Mo2AlN [P6_3/mmc] was studied in PET-OMat-S (machine-learned potential), where its volume equals 12.9 Å³ per atom.
HfV2N [Cmmm] was studied in DFT (r2SCAN), where its volume equals 13.1 Å³ per atom.